Bi2CdO4 in I41/amd by r2SCAN meta-GGA -> electron density-of-states effective mass 2.3 m0, effective DOS N$_{c}$ (T = 300 K) 8.9e+19 per cm³, splitting between the lowest and second-lowest conduction bands 0.09 eV, effective mass of a hole (m*$_{h}$) 12 m0, valence band DOS mass 16 m0, effective density of states in the valence band at room temperature 1.6e+21 per cm³
Sc3In2Te6 in C2/m by r2SCAN+rVV10 -> elastic tensor component C$_{44}$ 24.7 GPa, elastic tensor component C$_{55}$ 25.2 GPa, elastic tensor component C$_{66}$ 25.7 GPa, elastic tensor component C$_{15}$ -9.9 GPa, elastic tensor component C$_{25}$ 8.8 GPa, elastic tensor component C$_{35}$ -0.7 GPa